Computed values

Cl2 Fr4 O1, (100)-oriented film, film thickness ~14 Å, plane indexed on the ordered lattice, Cs replacing the outermost Fr atoms
functional: HSE06
electron affinity χ: 1.3 eV